DFT results

When FeSe (#129) is calculated with HSE06, the calculated lowest direct bandgap is 1.65 eV. When CuAsO4 (#15) is calculated with r2SCAN, the calculated energy gap is 0.5 eV. When TiClF3 (P63/m) is calculated with r²SCAN+rVV10, the ρ_calc is 2.83 g/cm3, the E_hull (compound itself excluded from the hull) is -8 meV atom⁻¹ and the cohesive energy is 5.00 eV/atom. We ran r2SCAN on HF (Cmc21) and found that its E_form is -1.6 eV/atom. We ran r²SCAN+rVV10 on RbFe2Br7 (C2) and found that its volume per atom is 32 Å³ per atom. When NiCoF4 (#109) is calculated with r²SCAN+U, the net spin moment is 0.0 Bohr magnetons per atom. We ran HSE06 on NaBiO2 (C2/c) and found that its calculated lowest direct bandgap is 2.19 eV, its ρ_calc is 6.92 g/cm3 and its E_hull (compound itself excluded from the hull) is -5 meV atom⁻¹. We ran PBE on GdAlF6 (#225) and found that its volume per atom is 17 Å³ per atom. When MgSn2(BO3)2 (#148) is calculated with HSE06, the calculated energy gap is 3.0 eV. When RbAlF4 (#180) is calculated with PBE, the E_form is -3.3 eV/atom. When MgV2O6 (C2/c) is calculated with r2SCAN, the calculated lowest direct bandgap is 3.29 eV. We ran HSE06 on TlAuI2 (#166) and found that its E_form is -0.4 eV/atom.